{"formula": "Co3CuAl4", "sg": "P4/mmm", "case": "neutral Co vacancy (site 2 of 2), 32-atom cell", "xc": "r²SCAN", "mean outward shift of the defect site's first shell of neighbours [Å]": -0.053, "largest shift of a host atom [Å]": 0.056}
{"formula": "CuMg3Si2Y3", "sg": "P-62m", "case": "neutral antisite copper on the yttrium sublattice (Cu_Y), 27-atom cell", "xc": "r²SCAN", "mean outward shift of the defect site's first shell of neighbours [Å]": -0.032, "largest shift of a host atom [Å]": 0.200}
{"formula": "Al4In2P5Sb", "sg": "P3m1", "case": "neutral antisite phosphorus on the indium sublattice (P_In) (next to 4 P), 36-atom cell", "xc": "r²SCAN", "mean outward shift of the defect site's first shell of neighbours [Å]": -0.093, "largest shift of a host atom [Å]": 0.168}
{"formula": "W2Ru3Co3", "sg": "P-6m2", "case": "neutral W-on-Co antisite, 24-atom cell", "xc": "r²SCAN", "mean outward shift of the defect site's first shell of neighbours [Å]": 0.043, "largest shift of a host atom [Å]": 0.137}
{"formula": "Au8Ca3Sn3", "sg": "P-1", "case": "neutral gold vacancy (V_Au) (10-fold site), 28-atom cell", "xc": "r²SCAN", "mean outward shift of the defect site's first shell of neighbours [Å]": -0.032, "largest shift of a host atom [Å]": 0.294}
{"formula": "Br6K2V", "sg": "Fm-3m", "case": "neutral potassium vacancy (Vac_K), 36-atom cell", "xc": "r²SCAN", "mean outward shift of the defect site's first shell of neighbours [Å]": 0.001, "largest shift of a host atom [Å]": 0.101}
{"formula": "La8Sb5Si", "sg": "I-4", "case": "neutral lanthanum vacancy (V_La) (9-fold site), 28-atom cell", "xc": "r²SCAN", "mean outward shift of the defect site's first shell of neighbours [Å]": -0.015, "largest shift of a host atom [Å]": 0.378}
{"formula": "BFeNi", "sg": "Pmma", "case": "neutral boron vacancy (V_B) (next to 3 Fe and 6 Ni), 36-atom cell", "xc": "r²SCAN", "mean outward shift of the defect site's first shell of neighbours [Å]": -0.026, "largest shift of a host atom [Å]": 0.072}
{"formula": "Sc3Cu6Ga5", "sg": "C2/m", "case": "neutral Cu vacancy (next to 5 Cu, 4 Ga and 2 Sc), 28-atom cell", "xc": "r²SCAN", "mean outward shift of the defect site's first shell of neighbours [Å]": -0.064, "largest shift of a host atom [Å]": 0.439}
{"formula": "GaAl5P3As3", "sg": "Pm", "case": "neutral P-on-As antisite (site 2 of 3), 24-atom cell", "xc": "r²SCAN", "mean outward shift of the defect site's first shell of neighbours [Å]": -0.051, "largest shift of a host atom [Å]": 0.062}
{"formula": "BaLa2Mn2O7", "sg": "I4/mmm", "case": "neutral manganese vacancy (V_Mn), 24-atom cell", "xc": "r²SCAN", "mean outward shift of the defect site's first shell of neighbours [Å]": 0.177, "largest shift of a host atom [Å]": 0.325}
{"formula": "Ba3O7Rh2", "sg": "I4/mmm", "case": "neutral barium vacancy (V_Ba) (12-fold site), 24-atom cell", "xc": "r²SCAN", "mean outward shift of the defect site's first shell of neighbours [Å]": 0.040, "largest shift of a host atom [Å]": 0.138}
{"formula": "KBaTa2O6", "sg": "Fm-3m", "case": "neutral Ta vacancy, 30-atom cell", "xc": "r²SCAN", "mean outward shift of the defect site's first shell of neighbours [Å]": 0.124, "largest shift of a host atom [Å]": 0.188}
{"formula": "ordered Ta0.75Nb0.25W", "sg": "Pmmm", "case": "neutral antisite niobium on the tantalum sublattice (Nb_Ta) (site 1 of 2), 32-atom cell", "xc": "r²SCAN", "mean outward shift of the defect site's first shell of neighbours [Å]": -0.003, "largest shift of a host atom [Å]": 0.007}
{"formula": "OTl2", "sg": "R-3m", "case": "neutral thallium vacancy (V_Tl) (site 2 of 2), 24-atom cell", "xc": "r2SCAN+rVV10", "mean outward shift of the defect site's first shell of neighbours [Å]": 0.230, "largest shift of a host atom [Å]": 0.230}
{"formula": "MgNY3", "sg": "Pm-3m", "case": "neutral yttrium vacancy (V_Y), 40-atom cell", "xc": "r²SCAN", "mean outward shift of the defect site's first shell of neighbours [Å]": 0.149, "largest shift of a host atom [Å]": 0.149}